Calculated properties

1. intermetallic Y2TaNi9 (space group P4/mmm): DFT-r2SCAN compression modulus 157 GPa
2. barium calcium magnesium antimonide BaCaMgSb2 (space group Cmc2_1): r2SCAN+rVV10 compression modulus 38 GPa